DFT results

1. tetragonal SnC (P4_2/mnm): SevenNet-l3i5 (machine-learned potential) mean atomic volume 16.7 Å³ per atom
2. trigonal SrCaNBr (P-3m1): SG4 harmonic average of the effective mass of holes over crystal directions 3.799 m_e, isotropic shear modulus μ (Hill approximation) 32.85 GPa, Young's modulus (Voigt–Reuss–Hill average) 81.91 GPa, C11 104.4 GPa, C12 34.72 GPa
3. BaSnN2 (I-42d): DFT-PBEsol (remark: without LO-TO splitting) ω_max(Γ) 661 1/cm
4. monoclinic CoFBr (P2_1/m): rVV10 ΔHf -1.17 eV atom⁻¹
5. rhombohedral CsNa2InCl6 (R3): DFT-PBEsol minimum optical phonon frequency ω_min at the Γ point (imaginary modes negative) 27.87 1/cm, mean clamped-ion dielectric constant 2.800, n_avg (long-wavelength limit, mean over directions) 1.673, birefringence n∥ − n⊥ relative to the optic axis -0.009
6. trigonal Mg2Pd (P-3m1): DFT-PBEsol DOS within ~0.2 eV of EF 0.359 states/eV per atom, isotropic shear modulus μ (Hill approximation) 30.19 GPa, Young's modulus (Voigt–Reuss–Hill average) 79.33 GPa, C11 127.5 GPa, C12 62.09 GPa, C13 32.11 GPa
7. orthorhombic Pt3Au6Zn2Hg (Cmm2): DFT-PBEsol mean atomic volume 16.2 Å³ per atom
8. Ga2Al2Te5Se (P1): DFT (r2SCAN) computed band-gap energy 1.39 eV